First-principles data

DFT (PBEsol) run on SrRbCO3F (11-20) surface [P-6m2, #187], 7.9 Å film finished: electron affinity = 1.69 eV